Simulation summary

Formula, Symmetry, Case, Method, Remark, Reflectance at 589 nm [%], Extinction coefficient at 589 nm, Refractive index at 193 nm, Extinction coefficient at 193 nm
IrAlO4, "I41md, No. 109", at 10 GPa, PBEsol, doubtful: two programs disagree under PBEsol, 22.39, 1.013, 2.334, 0.797